DFT results

[PBEsol] Cs2TiF4Cl2 in C2/m: atomic volume = 26 Å³/atom
[HSE06] Mo2Si3C5 in No. 160: atomic volume = 11 Å³/atom
[optPBE-vdW] LiN3 in No. 140: atomic volume = 11 Å³/atom
[WC] Sc3AuGa3Si2 in No. 189: atomic volume = 17 Å³/atom
[HSE06] Hf2ZnGa5 in Cmmm: atomic volume = 17 Å³/atom
[PBEsol] Cu2GeSTe2 in No. 44, ε_[001] = -1.5%, uniaxial: atomic volume = 23 Å³/atom
[HSE06+D3(BJ)] MgV2F6 in No. 12 (remark: not the ground state): atomic volume = 12 Å³/atom
[HSE06] Mg6TiO8 in Fm-3m: atomic volume = 10 Å³/atom
[PBEsol] CePdAs in No. 194: atomic volume = 21 Å³/atom
[PBEsol] ScSeO3Cl in No. 11: atomic volume = 17 Å³/atom
[HSE06] MnRh2Si in Fm-3m: atomic volume = 13 Å³/atom
[SCAN+rVV10] CaCuTeF in No. 129: atomic volume = 18 Å³/atom
[HSE06] Rh2CuAl2 in No. 156: atomic volume = 15 Å³/atom
[PBEsol] BaZn3Si in No. 107 (remark: doubtful: two programs disagree under PBEsol): atomic volume = 20 Å³/atom
[PET-OMat-S (machine-learned potential)] YPd2B2C in No. 139: atomic volume = 13 Å³/atom
[CHGNet 0.3.0 (machine-learned potential)] AlVO4 in No. 216: atomic volume = 22 Å³/atom